Computed values

According to hybrid DFT (HSE06), a Sc atom occupying a Hf lattice site complexed with a Zr atom occupying a Hf lattice site in m-HfO₂ (charge 0, spin 1/2, about C1 symmetry, nucleus: O with 3 Hf at 2.04 to 2.18 Å, 2.71 Å from the atom with the most spin) has a principal ¹⁷O hyperfine value (smallest in size) of -0.87 MHz, a principal ¹⁷O hyperfine value (middle in size) of -1.30 MHz, a principal ¹⁷O hyperfine value (largest in size) of -28.8 MHz and a core-polarization part of the isotropic ¹⁷O hyperfine coupling of 7.72 MHz. At the hybrid DFT (HSE06) level, a Si atom occupying a Hf lattice site complexed with a W atom occupying a Hf lattice site in HfZrO₄ [Pc, monoclinic] (polar orthorhombic phase, Hf and Zr in alternate (001) planes, charge +1, spin 1/2, about C1 symmetry, nucleus: O with 1 W at 2.08 Å and 2 Zr at 2.11 to 2.17 Å, 2.08 Å from the atom with the most spin) shows a principal ¹⁷O hyperfine value (smallest in size) of 4.03 MHz, a principal ¹⁷O hyperfine value (middle in size) of 5.18 MHz, a principal ¹⁷O hyperfine value (largest in size) of -12.4 MHz and a core-polarization part of the isotropic ¹⁷O hyperfine coupling of 2.99 MHz. At the hybrid DFT (HSE06) level, a Cu atom occupying a Hf lattice site in zircon-type HfSiO₄ (charge -2, spin 1/2, about C2v symmetry, nucleus: O with 1 Si at 1.63 Å and 2 Hf at 2.11 to 2.30 Å, 4.49 Å from the atom with the most spin, mean of 2 alike) shows a principal ¹⁷O hyperfine value (smallest in size) of -1.38 MHz, a principal ¹⁷O hyperfine value (middle in size) of -1.42 MHz, a principal ¹⁷O hyperfine value (largest in size) of -3.56 MHz and a core-polarization part of the isotropic ¹⁷O hyperfine coupling of 0.46 MHz. According to hybrid DFT (HSE06), a Cr atom occupying a Ti lattice site in rutile TiO₂ [P4₂/mnm, tetragonal] (charge 0, spin 1, about C2 symmetry, nucleus: O with 2 Ti at 1.90 to 1.91 Å and 1 Cr at 2.08 Å, 2.08 Å from the atom with the most spin) has a principal ¹⁷O hyperfine value (smallest in size) of 0.97 MHz, a principal ¹⁷O hyperfine value (middle in size) of 1.86 MHz, a principal ¹⁷O hyperfine value (largest in size) of 3.17 MHz and a core-polarization part of the isotropic ¹⁷O hyperfine coupling of -0.88 MHz. According to hybrid DFT (HSE06), an Ag atom occupying a Si lattice site in alpha-quartz SiO₂ (charge +1, spin 1, about C1 symmetry, nucleus: O with 1 Si at 1.63 Å and 1 Ag at 1.89 Å, 2.88 Å from the atom with the most spin) (remark: a lower, rearranged state exists; may be spin-contaminated) has a principal ¹⁷O hyperfine value (smallest in size) of -16.4 MHz, a principal ¹⁷O hyperfine value (middle in size) of -22.5 MHz, a principal ¹⁷O hyperfine value (largest in size) of 51.6 MHz and a core-polarization part of the isotropic ¹⁷O hyperfine coupling of -17.5 MHz. According to hybrid DFT (HSE06), a C atom occupying an Al lattice site complexed with a Ga atom occupying an Al lattice site in α-Al₂O₃ [R3̄c, rhombohedral] (charge 0, spin 1/2, about C1 symmetry, nucleus: O with 1 C at 1.39 Å and 3 Al at 1.96 to 2.17 Å, 1.39 Å from the atom with the most spin) (remark: this charge is never the stable one) has a principal ¹⁷O hyperfine value (smallest in size) of 0.94 MHz, a principal ¹⁷O hyperfine value (middle in size) of -1.97 MHz, a principal ¹⁷O hyperfine value (largest in size) of -41.5 MHz and a core-polarization part of the isotropic ¹⁷O hyperfine coupling of 8.19 MHz. According to hybrid DFT (HSE06), a Be atom occupying a Ga lattice site complexed with a Cl atom occupying an O lattice site in monoclinic Ga₂O₃ (charge +1, spin 1/2, on the Ga site with 4 O at a mean 1.84 Å and the O site with 3 Ga at a mean 1.91 Å, about C1 symmetry, nucleus: O with 1 Be at 1.68 Å and 2 Ga at 1.94 to 2.10 Å, with the most spin) has a principal ¹⁷O hyperfine value (smallest in size) of 28.9 MHz, a principal ¹⁷O hyperfine value (middle in size) of 30.5 MHz, a principal ¹⁷O hyperfine value (largest in size) of -275 MHz and a core-polarization part of the isotropic ¹⁷O hyperfine coupling of 87.3 MHz.